First-principles data

amorphous InGaZnO4 of low density (5.24 g/cm³), O atom (bonded to 2 Ga and 1 Zn; 2.91 Å from the defect) at an O vacancy holding one H (charge -1; as H on metal; the missing O was bonded to 2 In and 2 Zn; nearest metals In at 1.7 Å, Zn at 1.8 Å, In at 2.1 Å, Zn at 2.3 Å and Ga at 3.4 Å) by r2SCAN (remark: such values missed their lab check; a learned potential made the glass; it may ionize in a larger cell; metals trap two of the electrons, and in HSE06 such forms are almost never as stable as charge +1; the sign means little, as η is near 1) → ¹⁷O quadrupole coupling C_Q (eQV_zz/h) 4.79 MHz, quadrupole asymmetry parameter η 0.91
amorphous In-Ga-Zn oxide (In:Ga:Zn = 1:3:6), O atom (bonded to 1 Ga and 2 Zn; 3.21 Å from the defect) at interstitial H (charge +1; as a hydroxyl; nearest metals Zn at 2.4 Å, Zn at 2.5 Å, Zn at 2.5 Å, Zn at 2.6 Å and Ga at 2.8 Å) by r2SCAN (remark: such values missed their lab check; a learned potential made the glass) → ¹⁷O quadrupole coupling C_Q (eQV_zz/h) 5.07 MHz, quadrupole asymmetry parameter η 0.42
amorphous oxide with a metal composition of In:Ga:Zn = 2:1:1, O atom (bonded to 2 In and 2 Zn; 2.68 Å from the defect) at an O vacancy (charge 0; the missing O was bonded to 2 In, 1 Ga and 1 Zn; nearest metals Zn at 1.4 Å, In at 2.3 Å, In at 2.4 Å, Ga at 2.4 Å and Zn at 3.5 Å) by LAK on r2SCAN geometries (remark: such values missed their lab check; a learned potential made the glass; it may ionize in a larger cell) → ¹⁷O quadrupole coupling C_Q (eQV_zz/h) 1.86 MHz
amorphous oxide with a metal composition of In:Ga:Zn = 1:1:4, O atom (bonded to 2 Ga and 1 Zn; 3.87 Å from the defect) at an O vacancy (charge +2; the missing O was bonded to 1 In, 1 Ga and 2 Zn; nearest metals Zn at 1.7 Å, Zn at 2.1 Å, Ga at 2.3 Å, In at 2.7 Å and Zn at 3.1 Å) by HSE06 on r2SCAN geometries (remark: such values missed their lab check; a learned potential made the glass) → ¹⁷O quadrupole coupling C_Q (eQV_zz/h) 5.84 MHz